GGA-PBEsol gives triclinic In$_5$Al$_3$O$_{12}$ [P1, triclinic] (remark: doubtful: it includes the strain energy of another functional's geometry) an alloy formation enthalpy from the Pbcn parent compounds In$_2$O$_3$ and Al$_2$O$_3$ of 15.09 meV/atom.